Computed values

quartz (SiO$_{2}$) in P3$_{2}$21, vacancy–As complex (V$_\text{O}$–As$_\text{Si}$); hybrid DFT (HSE06) (remark: the host may rearrange around As_Si–v_O(+2); As_Si–v_O(+2) may not be converged; the host may rearrange around As_Si–v_O(+1)); trap level E$_{t}$ − E$_{v}$ (2+/+) 0.48 eV; trap depth E$_{c}$ − E$_{t}$ (2+/+) 7.30 eV